When CN₂Nb₄Si [Pmm2] is calculated with PET-OMat-S (machine-learned potential) (remark: without LO-TO splitting), the highest zone-center phonon frequency is 558 cm⁻¹.